DFT results

WC predicts that the (100) surface of YPt2In in P21/m (10.5 Å film) (remark: doubtful) has a density of states within about 0.2 eV of the Fermi energy of 0.503 states/eV per atom.

evGW0@r2SCAN predicts that P substituting for O (site 2 of 3) in CsLi2H3O3 in P21/m (16.7% P) (remark: doubtful) has a calculated maximum gap around the Fermi energy of 3.210 eV.